First-principles data

When Cu on Ga's site in zinc-blende GaP in F-43m (charge 0, spin 1, about C3v symmetry, nucleus: P with 1 Cu at 2.31 Å and 3 Ga at 2.34 to 2.37 Å, 2.31 Å from the atom with the most spin, mean of 3 alike) is calculated with r2SCAN on HSE06 geometries (remark: sensitive to the k-mesh; the isotropic part lacks core polarization), the ³¹P Fermi contact hyperfine constant is 93.6 MHz and the dipolar ³¹P hyperfine coupling T (A∥ = A_iso + 2T) is 33.6 MHz. When a 6-layer stack of BN in Ab Bc Ab Bc Ca Ab stacking (stacking written from the bottom layer up, anion sites capitalized) is calculated with HSE06 on r2SCAN+rVV10 geometries (remark: not checked against measurements), the share of the VBM partial charge density in layer 6 from the bottom is 0.00 %, the M-point conduction-band minimum (CBM) measured from the upper-surface vacuum level is -0.863 eV, the fraction of the CBM probability density in layer 1 from the bottom is 0.00 %, the fraction of the CBM probability density in layer 2 from the bottom is 1 %, the fraction of the CBM probability density in layer 3 from the bottom is 8 % and the fraction of the CBM probability density in layer 4 from the bottom is 23 %. When the gas-phase addition VOCl3 + BCl3 → V(BCl2O)Cl4 is calculated with CCSD(T)//ωB97X-D3(BJ) (remark: not checked against measurements; its basis overbinds saddles with such heavy atoms, so the barrier is probably too low), the TS enthalpy at 298 K relative to separated reactants (singlet pathway, step 2 of 2) is 60.0 kJ/mol. We ran RPBE on Si-site Sn at the coincidence heterointerface of CoSi2(111) (Si termination) with Si3N4(0001) (β phase) (A = 0.49 nm² per solute, coincidence lattice of 4:1 surface meshes, azimuthal rotation 0°, Si3N4 strained by -1.2% and -1.2%) (remark: the same calculation in r2SCAN missed its lab check; an idealized interface, with no sites tried inside the Si3N4; depends on the coverage, as the cell is narrow; the fracture surfaces are metastable) and found that its ΔW_sep per solute atom (Rice-Wang), solute on the CoSi2 fracture surface, negative for embrittlement is -1.64 eV. When F on O's site next to Y on Al's site in alpha-Al2O3 in R-3c (charge 0, spin 1/2, about C1 symmetry, nucleus: Al with 6 O at 1.85 to 1.98 Å, 5.41 Å from the atom with the most spin) is calculated with DD-PBE0 on HSE06 geometries (remark: this charge is never the stable one), the ²⁷Al CQ is 2.39 MHz and the Voronoi atomic spin population ρ is 0.005 electrons. When Ir(CO)* dissociation to Ir* + CO* on the Al/Ir-terminated (110) surface of IrAl with a precoverage of 6.8 Al(CH3) per nm² (1.02 nm² of surface per periodic cell) is calculated with harmonic transition-state theory on r2SCAN+rVV10//rev-vdW-DF2 (remark: the same calculation in rev-vdW-DF2 missed its lab check on clean surfaces' barriers; the layer rearranges into a higher form than its reference, and a lower one may exist; the barrier may be too high, as the path starts above the reactants' lowest state), the base-10 logarithm of the per-site reverse rate constant in s⁻¹ at 300 °C and unit coverages is 5.6. When Ca at an interstitial site in Si (charge 0, spin 1, about C3v symmetry, nucleus: Si with 4 Si at 2.35 to 2.36 Å, 5.99 Å from the atom with the most spin, mean of 3 alike) is calculated with hybrid DFT (HSE06) (remark: probably depends on the cell's size; rough, as it's sensitive to the k-mesh; the isotropic part lacks core polarization), the isotropic ²⁹Si hyperfine parameter A_iso is -12.6 MHz and the ²⁹Si anisotropic hyperfine parameter b (with A∥ = a + 2b) is -0.11 MHz. We ran hybrid DFT (HSE06) on Ge on the Si site paired with F on the C site in 4H-SiC (4H polytype, charge 0, spin 1/2, on the hexagonal site of Si and the quasi-cubic site of C, about C1 symmetry, nucleus: Si with 4 C at 1.89 to 1.90 Å, 2.66 Å from the atom with the most spin) (remark: the isotropic part lacks core polarization) and found that its isotropic ²⁹Si hyperfine parameter A_iso is -17.7 MHz and its ²⁹Si anisotropic hyperfine parameter b (with A∥ = a + 2b) is -1.91 MHz. We ran DFT (r2SCAN) on Si on the Y site paired with Ge on the Y site in cubic Y2O3 in No. 206 (charge +2, C1 symmetry, further mode above the host's phonon bands: the 2nd highest of 3, largest on an O with 1 Ge, 2 Y and 3 O as neighbours) and found that its harmonic vibrational frequency is 662 cm⁻¹. When the aqueous cleavage of the Si-O bond of Si(NH2)2(OH)-OSiH3 (a cluster model of silicon oxynitride) by H3PO4 with H3O⁺ (3 further explicit waters, etchant at 1 mol/L, its parts already together, associative path) is calculated with ωB97M-V/SMD//B3LYP-D4 (remark: this method missed its lab check; probably overstates the barrier, as another protonated group would leave first), the gas-phase electronic contribution to ΔG‡ at 25 °C is 30.9 kJ/mol, the ΔΔG‡_solv (continuum model, 25 °C) is 4.7 kJ/mol, the contribution of the zero-point energy change to the free energy of activation at 25 °C is 3.4 kJ/mol, the thermal enthalpy contribution to the Gibbs free energy of activation at 25 °C is -4.3 kJ/mol and the entropic barrier −TΔS‡ at 25 °C is 10.9 kJ/mol. When the reaction Al(C2H5)2(dmap)* → Al(C2H5)(dmap)* + C2H5* on Al-terminated θ-CuAl2(001) (dmap: 1-dimethylamino-2-propoxide) is calculated with RPBE//rev-vdW-DF2, the activation energy from the adsorbed reactant is 0.51 eV and the transition-state energy relative to the gas-phase reactant is 0.37 eV. We ran PBEsol on HSE06 geometries on Mo on Zr's site in monoclinic ZrO2 in P21/c (charge 0, spin 1, about C1 symmetry, nucleus: Zr with 7 O at 2.05 to 2.28 Å, 3.43 Å from the atom with the most spin) (remark: hardly checked against measurements for such a metal; the isotropic part is numerically unsure by about 3 MHz; the isotropic part lacks core polarization) and found that its isotropic hyperfine parameter a for zirconium-91 is -5.46 MHz. We ran r2SCAN-D4//ωB97X-D3(BJ) on the pre-reaction complex for the gas-phase abstraction reaction ReF6 + CH3 → ReF5 + CH3F (triplet electronic state) (remark: not checked against measurements; strong spin-orbit coupling is left out) and found that its relative enthalpy at 298 K (vs. separated reactants) is -7.0 kJ/mol. We ran r2SCAN with semicore states on a Zn atom (bonded to 5 O at 1.98 to 2.21 Å) in amorphous oxide with a metal composition of In:Ga:Zn = 5:1:6 (defect-free, melt-quenched sample 5) (remark: such values missed their lab check; a learned potential made the glass) and found that its C_Q(⁶⁷Zn) is -18.5 MHz. We ran RPBE//rev-vdW-DF2 on the reaction cyclo[C(CHC)CH(O)CHCHCH]* → cyclo[C(CHC)CH(O)CHCCH]* + H* on Rh(100) and found that its activation energy from the adsorbed reactant is 1.12 eV. We ran ωB97M-V/SMD//B3LYP-D4 with no outer waters on [Sr(C3H2O4)(OH)(H2O)5]− in water (roughly dodecahedral, singlet, ligand bound by 2 carboxyl O; ligand, in any protonation state: malonate) and found that its HOMO energy level (E_HOMO) is -9.603 eV, its E(LUMO) (may correspond to a diffuse state) is 0.482 eV, its ΔE_solv (continuum model) is -363.8 kJ/mol and its dipole moment about the center of mass is 22.54 D.